{"formula": "SiTeS", "sg": "P-1", "xc": "r²SCAN", "mass per unit volume [g/cm^3]": 3.18, "energy relative to competing phases [meV atom⁻¹]": 29, "cohesion energy [eV per atom]": 3.70}
{"formula": "UNiZn", "sg": "P-62m", "xc": "r²SCAN", "mass per unit volume [g/cm^3]": 11.86, "energy relative to competing phases [meV atom⁻¹]": 47, "cohesion energy [eV per atom]": 4.06, "DOS at the Fermi level [per eV per atom]": 0.63}
{"formula": "SrY2O4", "sg": "Cmcm", "observed": "SrY2O4 (Pnma): density = 5.28 g/cm³ (ceramic, 298 K, bulk density of sintered sample, 98.8% dense)", "xc": "r²SCAN", "mass per unit volume [g/cm^3]": 5.26, "energy relative to competing phases [meV atom⁻¹]": 32, "cohesion energy [eV per atom]": 6.65}
{"formula": "BeCdGe₂Sb₄", "sg": "I-4", "xc": "r²SCAN", "mass per unit volume [g/cm^3]": 5.51, "energy relative to competing phases [meV atom⁻¹]": 49, "cohesion energy [eV per atom]": 2.83}